Computed values

hexagonal Lu3Sc5Te (space group P-62m) by DFT-r2SCAN -> enthalpy of formation -0.33 eV per atom
trigonal LaLuO2S (space group P3m1) by DFT-PBE -> enthalpy of formation -2.78 eV per atom
ZrTiSe4 (space group P21/m) by PW91 (remark: doubtful: it includes the strain energy of another functional's geometry) -> enthalpy of formation -1.15 eV per atom
orthorhombic CsAsI4 (space group Cmmm) by DFT-PBEsol -> enthalpy of formation -0.74 eV per atom
orthorhombic ZrTeO5 (space group Amm2) by DFT-PBEsol -> enthalpy of formation -1.89 eV per atom
rhombohedral NiSnSb2 (space group R3m) by DFT-r2SCAN (remark: doubtful: it includes the strain energy of another functional's geometry) -> enthalpy of formation 0.10 eV per atom
hexagonal InBGe (space group P6_3/mmc) by DFT-PBEsol -> enthalpy of formation 0.42 eV per atom
orthorhombic Sr2ZrSnO6 (space group Amm2) by SevenNet-l3i5+D3(BJ) (machine-learned potential) -> enthalpy of formation -2.80 eV per atom